compound  space group  functional  remark  average Fermi velocity [10⁵ m/s]
Li$_{2}$PtCa  P4/mmm  DFT-HSE06  doubtful  6.064